Calculated properties

| Compound | Space group | Method | Result |
|---|---|---|---|
| Rh5Pd2Zn | I4/mmm | MACE-MPA-0 (machine-learned potential) | elastic constant C44 116.1 GPa; Poisson's ratio (Hill average) 0.313; longitudinal speed of sound in a polycrystal 5.240 km/s; transverse speed of sound in a polycrystal 2.735 km/s; elastic Debye temperature 374.1 K |
| As₂S₂Se | No. 166 | PET-OMat-S+D3(BJ) (machine-learned potential) | elastic constant C44 16.52 GPa; Poisson's ratio (Hill average) 0.268 |